Computed values

CoAl (#221), free-standing (110) nanofilm (thickness 1.2 nm), 6-atomic-layer film with current flowing along [11̄0] at 300 K by RPBE on rescaled PBEsol geometries (remark: not checked against measurements) => ballistic conductance per width (Fermi level shifted by -0.2 eV) 8.03 G₀/nm, ballistic conductance per width (Fermi level shifted by -0.1 eV) 7.67 G₀/nm, ballistic conductance per width (Fermi level shifted by +0.1 eV) 6.74 G₀/nm, ballistic conductance per width (Fermi level shifted by +0.2 eV) 8.53 G₀/nm
bare W(110), reaction [C2H5O]* + Mo(NtBu)2(NMe2)2 → NMe2* + [C2H5O]Mo(NtBu)2(NMe2) (Mo(NtBu)2(NMe2)2 = bis(tert-butylimido)bis(dimethylamido)molybdenum) at a full inhibitor layer of ethanol (bound by EtOH → C2H5O* + ½ H2; 6.7 per nm²), less one molecule per cell,, 1.48 nm² cell by optB88-vdW//r2SCAN+rVV10 (remark: not checked against measurements; a higher saddle may lie on the way; an inhibitor lifts off the surface, over an unknown barrier; an unconfirmed saddle; the reference layer relaxed to a lower form) => transition-state energy (relative to the separated reactants) 2.29 eV, activation barrier (from the adsorbed state) 3.34 eV
aqueous oxidation of the Si-C bond of Si(OH)3-CH3 (a cluster model of a low-k organosilicate) by H2O2 with F⁻, 3 extra explicit H2O, preassociated etchant at 1 mol/L, multistep oxidation by r2SCAN-D4/SMD//B3LYP-D4 (remark: this method missed its lab check) => Gibbs energy barrier at 25 °C (largest rise from the reactants or any minimum reached first) 105.7 kJ/mol, log10 of the Eyring rate per bond in s⁻¹ (25 °C, 1 mol/L of preassociated etchant) -5.7
the reaction Cu(acac)* → Cu* + acac* on Cu(111), acac: acetylacetonate by RPBE//rev-vdW-DF2 (remark: this method puts whole depositions too far uphill) => reaction energy (each species adsorbed separately) 0.97 eV
YRh₂Ge₂ (#139), r2SCAN lattice parameters and atomic positions by r2SCAN + Boltzmann transport with a constant mean free path (remark: not checked against measurements) => transverse orbital magnetoresistance Δρ/ρ (averaged over three axes, with field times mean free path at 100 T nm) 0.78 %, transverse orbital magnetoresistance Δρ/ρ (averaged over three axes, with field times mean free path at 1000 T nm) 22 %, longitudinal orbital magnetoresistance Δρ/ρ (averaged over three axes, with field times mean free path at 100 T nm) 0.29 %, longitudinal orbital magnetoresistance Δρ/ρ (averaged over three axes, with field times mean free path at 1000 T nm) 11 %
CH₂C(O)CCO on the (211) surface of iridium by optB88-vdW//rev-vdW-DF2 (remark: the same calculation in rev-vdW-DF2 missed its lab check) => formation energy (against CH4(g), H2O(g) and H2(g)) 4.46 eV
a-In–Ga–Zn–O with cation ratio In:Ga:Zn = 4:2:3, O atom (bonded to 2 In and 1 Ga; 2.78 Å from the defect) at an O vacancy holding one H (charge +1; as H on metal; the missing O was bonded to 3 In and 1 Zn; nearest metals In at 1.9 Å, Zn at 2.0 Å, In at 2.5 Å, In at 3.1 Å and Zn at 3.5 Å) by HSE06 on r2SCAN geometries (remark: such values missed their lab check; a learned potential made the glass) => quadrupole coupling C_Q of ¹⁷O 4.38 MHz
a-Al₂O₃ slab with 7.2 surface OH per nm², MoO2Cl2 adsorbed on a full inhibitor layer of butyl(dimethylamino)dimethylsilane (bound by SiMe2(nBu)(NMe2) + H* → SiC6H15* + C2H7N; 2.7 per nm²), less one molecule per cell,, 1.11 nm² supercell, gas pressure 10 Pa by transition-state theory on ωB97M-V//r2SCAN+rVV10 (remark: not checked against measurements; one patch of a glass that a learned potential made; the reference layer relaxed to a lower form; the slab has a lower form; with estimated vibrations) => log10 of the equilibrium fractional coverage by the intact molecule, ignoring reactions (400 °C) -6.2